* hexagonal rubidium zinc beryllium fluoride RbZnBe3F9 [P-6c2, #188]: DFT-r2SCAN rms displacement at 298 K (Rb, c) 0.204 Å, rms displacement at 298 K (Rb, perpendicular to c) 0.134 Å, rms displacement at 298 K (Zn, c) 0.098 Å, rms displacement at 298 K (Zn, perpendicular to c) 0.105 Å, rms displacement at 298 K (Be, c) 0.112 Å, rms displacement at 298 K (Be, perpendicular to c) 0.100 Å